Simulation summary

Y3PO3 [C2/m], holes by HSE06 + spin-orbit coupling → thermoelectric power (TEP) at 300 K with doping of 1e+18 per cubic centimetre 557 μV/K, thermoelectric power (TEP) at 300 K with doping of 1e+19 per cubic centimetre 359 μV/K, thermoelectric power (TEP) at 300 K with doping of 1e+20 per cubic centimetre 170 μV/K, thermoelectric power (TEP) at 300 K with doping of 1e+21 per cubic centimetre 44 μV/K
GdKS2 [R-3m] by r2SCAN+rVV10 → net spin moment 0.00 μB/atom
Sr2Bi2O2S3 [C2/m] by HSE06 + spin-orbit coupling → undoped electrical conductivity over relaxation time along the best-conducting direction at 900 K 0.00066 ×10¹⁸ per Ω m s, undoped electrical conductivity normalised by relaxation time τ (second principal axis, 900 K) 0.00040 ×10¹⁸ per Ω m s, undoped σ/τ along the least conducting axis at 900 K 7.5e-05 ×10¹⁸ per Ω m s
BaGe6N8 [Imm2], electrons by r2SCAN + spin-orbit coupling → thermoelectric power (TEP) at 600 K with doping of 1e+18 per cubic centimetre -662 μV/K, thermoelectric power (TEP) at 600 K with doping of 1e+19 per cubic centimetre -464 μV/K, thermoelectric power (TEP) at 600 K with doping of 1e+20 per cubic centimetre -270 μV/K, thermoelectric power (TEP) at 600 K with doping of 1e+21 per cubic centimetre -101 μV/K
CsNdO2 [P63/mmc] by r2SCAN meta-GGA (remark: without LO-TO splitting) → ω_max(Γ) 451 cm-1
potassium trisulfide (K2S3) [Cmc21] by r2SCAN+rVV10 → RMS atomic displacement (K, a axis, 298 K) 0.155 Å, rms displacement of K along the b axis at 298 K 0.142 Å, 298 K rms displacement ⟨u_c²⟩^(1/2) of potassium atoms 0.155 Å, RMS atomic displacement (S, a axis, 298 K) 0.126 Å, rms displacement of S along the b axis at 298 K 0.145 Å, 298 K rms displacement ⟨u_c²⟩^(1/2) of sulfur atoms 0.143 Å
BCu2InS4 [I-4] by r2SCAN meta-GGA → electron Fröhlich coupling constant 0.311, polaron binding energy for electrons 11 meV, polaron effective mass m*_p (electron) 0.24 m0, ⟨ħω_LO⟩ 36 meV
B2Ir3Y [P6/mmm] by PBEsol + spin-orbit coupling → phonon cutoff energy 90 meV
Bi6Ca4O13 [Amm2] by r2SCAN meta-GGA → valence-band Fröhlich constant 3.52, E_bind of the hole polaron 158 meV, hole polaron effective mass 3.0 m0, ⟨ħω_LO⟩ 43 meV
langasite-type BTGS by r2SCAN meta-GGA → 298 K rms displacement ⟨u_c²⟩^(1/2) of silicon atoms 0.070 Å, rms displacement of Si perpendicular to c at 298 K 0.072 Å, 298 K rms displacement ⟨u_c²⟩^(1/2) of oxygen atoms 0.091 Å, rms displacement of O perpendicular to c at 298 K 0.099 Å
PbCN2 [Pnma] by r2SCAN+rVV10 → average self-force constant of Pb 93 N/m, average self-force constant of C 827 N/m, average self-force constant of N 457 N/m
Ba2N3Pu [Cmcm] by r2SCAN meta-GGA → d_NN(Pu–N) 1.95 Å, d_NN(Ba–N) 2.81 Å
CsS4TlY2 [P-6m2], absolute temperature 300 K by r2SCAN+rVV10 → cubic anharmonic force as a percentage of the harmonic force at classical thermal displacements 19, percentage contribution of four-phonon processes to the scattering of heat-carrying phonons 15, percentage contribution of tunneling to thermal conductivity 3
PbFCl-type calcium hydride chloride, CB electrons by HSE06 + spin-orbit coupling → thermoelectric power (TEP) at 600 K with doping of 1e+18 per cubic centimetre -527 μV/K, thermoelectric power (TEP) at 600 K with doping of 1e+19 per cubic centimetre -331 μV/K, thermoelectric power (TEP) at 600 K with doping of 1e+20 per cubic centimetre -150 μV/K, thermoelectric power (TEP) at 600 K with doping of 1e+21 per cubic centimetre -55 μV/K
Se4SrY2 [Pnma] by r2SCAN+rVV10 → d_NN(Y–Se) 2.80 Å, d_NN(Sr–Se) 3.19 Å
AgGeLa3S7 [P63], positive charge carriers (holes) by r2SCAN + spin-orbit coupling → thermoelectric power (TEP) at 900 K with doping of 1e+18 per cubic centimetre 734 μV/K, thermoelectric power (TEP) at 900 K with doping of 1e+19 per cubic centimetre 536 μV/K, thermoelectric power (TEP) at 900 K with doping of 1e+20 per cubic centimetre 339 μV/K, thermoelectric power (TEP) at 900 K with doping of 1e+21 per cubic centimetre 148 μV/K
Li8O6Pt [R-3], CB electrons by HSE06 + spin-orbit coupling → thermoelectric power (TEP) at 900 K with doping of 1e+18 per cubic centimetre -819 μV/K, thermoelectric power (TEP) at 900 K with doping of 1e+19 per cubic centimetre -621 μV/K, thermoelectric power (TEP) at 900 K with doping of 1e+20 per cubic centimetre -422 μV/K, thermoelectric power (TEP) at 900 K with doping of 1e+21 per cubic centimetre -223 μV/K
Cu2V2O7 [P-1] by HSE06 hybrid DFT → ε_inf 4.45, refractive index 2.11, birefringence magnitude 0.145, below-bandgap Fresnel reflectance 0.127, electronic polarizability 17.0 Å³ per formula unit [experiment: Cu2V2O7 (β, C2/c): refractive index = 2.055 (at 589 nm)]
LT-ILi6PS5 by r2SCAN meta-GGA → largest ω_LO among the polar modes 587 cm-1
As2CaMgSr [Cmc21], absolute temperature 300 K by r2SCAN+rVV10 → lattice thermal conductivity along the a axis 3.6 W/m·K, b-axis lattice thermal conductivity 2.3 W/m·K, κ_lat (c axis) 2.7 W/m·K
BaN2V [Cmce], CB electrons by r2SCAN + spin-orbit coupling (remark: The undoped crystal's own electrons and holes change the coefficient by 10 μV/K or more up to 10¹⁸ per cm³ at 300 K, up to 10²⁰ at 600 K and up to 10²¹ at 900 K, and the second set's often at heavier doping and lower temperature too. Those values hang on the gap, and on giving electrons and holes the same relaxation time. r2SCAN usually makes a gap too narrow) → maximum S²σ/τ at 300 K 23 ×10¹⁰ W/(m K² s), maximum S²σ/τ at 600 K 35 ×10¹⁰ W/(m K² s), maximum S²σ/τ at 900 K 35 ×10¹⁰ W/(m K² s)
barium metaniobate (BaNb2O6) [Pbam], CB electrons by r2SCAN + spin-orbit coupling → maximum S²σ/τ at 300 K 8.1 ×10¹⁰ W/(m K² s), maximum S²σ/τ at 600 K 24 ×10¹⁰ W/(m K² s), maximum S²σ/τ at 900 K 41 ×10¹⁰ W/(m K² s)
stannite CuInSe4Zn2 by r2SCAN meta-GGA → per cent change in a-axis length for a unit-cell volume change of 1 per cent 0.34, percentage change in lattice constant c for a volume change of 1% 0.32
Zn2SiO4 [I-42d], electrons by r2SCAN + spin-orbit coupling → thermoelectric power (TEP) at 300 K with doping of 1e+18 per cubic centimetre -361 μV/K, thermoelectric power (TEP) at 300 K with doping of 1e+19 per cubic centimetre -175 μV/K, thermoelectric power (TEP) at 300 K with doping of 1e+20 per cubic centimetre -50 μV/K